Simulation summary

formula; space group; case; theory; remark; result
Al6As3Sb2Bi; C2/m; -; SevenNet-0 (machine-learned potential); -; "shear modulus (Hill average) 20.30 GPa; Young's modulus (Hill average) 54.94 GPa; Poisson's ratio (Hill average) 0.353; longitudinal speed of sound in a polycrystal 4.078 km/s; transverse speed of sound in a polycrystal 1.943 km/s; elastic Debye temperature 233.7 K"
PbCd3SeTe3; Pmm2; +0.5% (001) biaxial strain; r2SCAN; -; mean electron effective mass 0.27 m_e
CsVSe2; C2/c; ferromagnetic; HSE06; doubtful: a missing or small moment may come from starting with too little spin, or none; net magnetic moment 0.00 μB/atom
Sc5RhZn4; P4/mmm; -; r2SCAN; -; "lattice constant a 3.293 Å; lattice constant c 16.70 Å; density 5.401 g/cm³; mean distance to the nearest neighbour 2.854 Å"
Zr3GeO; Cmcm; -; PBEsol; -; volume 16.4 Å³/atom
Ni2Au2Sn3; Amm2; -; r2SCAN; without LO-TO splitting; highest zone-center phonon frequency 206 cm-1
ordered Si0.5Ge0.5O2; I-4; sheared by +5.4% between the [100] and [001] axes; HSE06; -; theoretical band gap 6.75 eV
Ag6Si2O7; P2/c; +1.5% uniaxial strain along [010]; GW (G0W0@PBEsol); -; "onset of strong absorption (10 per μm) 2.605 eV; reflectance at 589 nm 17.72 %; refractive index at 589 nm 2.445; extinction coefficient at 589 nm 0.134; refractive index at 193 nm 2.023; extinction coefficient at 193 nm 0.841"
Fe2CoMn3Ni2; R3m; -; r2SCAN; doubtful; formation energy 0.10 eV/atom
Ba3RuS6; R-3c; -; r2SCAN; -; "density 4.185 g/cm³; mean distance to the nearest neighbour 2.625 Å; lattice constant a 11.07 Å; lattice constant c 15.83 Å; mean distance from the Ba site to its 8 nearest neighbours 3.172 Å"
YCoMn; Pmma; -; HSE06; -; elastic Debye temperature 349.8 K
V2AlO6; C2/m; -; optB88-vdW; -; theoretical band gap 0.00 eV